Simulation summary

crystal & case & functional & remark & result \\
\hline
amorphous InGaZnO4 of low density (5.24 g/cm³) & O atom (neighbours Zn at 2.00 Å (which has 5 O), In at 2.04 Å (5 O), In at 2.05 Å (5 O)), defect-free, quenched sample 2, 1 eV broadening, energy scale calibrated to ZnO's measured peak & r2SCAN with a full core hole & such values missed their lab check; a learned potential made the glass & onset of the O K-edge absorption (where the cross-section reaches 0.25 Mb) 531.07 eV; centroid of the O K-edge absorption (over 528 to 548 eV) 538.45 eV; peak energy of the O K-edge absorption (1st of 3 peaks) 533.3 eV; peak energy of the O K-edge absorption (2nd of 3 peaks) 536.9 eV; peak energy of the O K-edge absorption (3rd of 3 peaks) 541.9 eV \\
α-cristobalite SiO2(101) with 4.9 single silanols per nm² & N atom (in C6H18N3Sn; bonded to 2 C and Sn) of the adsorbed product of the step O-H* + Sn(NMe2)4 → O-Sn(NMe2)3* + HNMe2, coverage 0.61 per nm² & r2SCAN ΔSCF on r2SCAN+rVV10 geometries & not checked against measurements; the product may have lower forms & core-level N 1s binding-energy shift (relative to N bonded to 2 C and Sn in gaseous Sn(NMe2)4) 0.82 eV; initial-state part of the N 1s shift (relative to N bonded to 2 C and Sn in gaseous Sn(NMe2)4) 1.32 eV; final-state (screening) part of the N 1s shift (relative to N bonded to 2 C and Sn in gaseous Sn(NMe2)4) -0.50 eV \\